We ran r²SCAN on an O atom (bonded to 2 In and 2 Zn; 2.96 Å from the defect) at interstitial H (charge -1; as a hydroxyl; nearest metals Zn at 2.2 Å, Zn at 2.4 Å, In at 2.6 Å, In at 2.6 Å and In at 2.7 Å) in amorphous ternary oxide containing indium and zinc in a mole ratio of 1 to 1 (remark: not checked against measurements; a learned potential made the glass; metals trap two of the electrons, and in HSE06 such forms are almost never as stable as charge +1; includes a lasting rearrangement of the glass; without the cell's charged background, about 0.2 eV higher per unit of positive charge; with the core hole its sign may differ) and found that its initial-state O 1s binding-energy shift (relative to its element's mean in the defect-free film) is -0.08 eV and its initial-state O 1s binding-energy shift (relative to the same atom without the defect) is -0.10 eV.
When the isolated neutral Cr–Sr diatomic system (lowest-energy state found, μ > 0 for Sr(δ+) polarity) is calculated with scalar-relativistic r2SCAN, the dipole moment (0.6 Å apart) is 2.67 D, the dipole moment (0.7 Å apart) is 2.40 D, the dipole moment (0.8 Å apart) is 0.96 D, the dipole moment (0.9 Å apart) is 0.48 D, the dipole moment (1 Å apart) is 0.05 D and the dipole moment (1.1 Å apart) is -0.17 D.
When interstitial O in a stack of orthorhombic Hf0.5Zr0.5O2 between TiN(111) electrodes (1.4 Å from the electrode's outer plane at interface 1, 6.3×10¹³ per cm²) is calculated with r²SCAN (remark: one site in one model; the oxide holds a little charge at the Fermi level; only its sign was checked against measurements), the shift of the electron barrier (positive if the effective work function rises) is -0.02 eV.
We ran transition-state theory on optB88-vdW//r2SCAN+rVV10 on bis(cyclopentadienyl)dimethylhafnium adsorbed on a full inhibitor layer of pyridine (bound by pyridine → pyridine*; 2.5 per nm²), less one molecule per cell, on pristine Ru(0001) (1.57 nm² supercell) (remark: not checked against measurements; with estimated vibrations) and found that its Arrhenius activation energy of molecular desorption (250 °C) is 1.49 eV, its log10 of the rate constant of molecular desorption in s⁻¹ (150 °C) is 2.6, its log10 of the rate constant of molecular desorption in s⁻¹ (250 °C) is 6.0 and its log10 of the rate constant of molecular desorption in s⁻¹ (350 °C) is 8.3.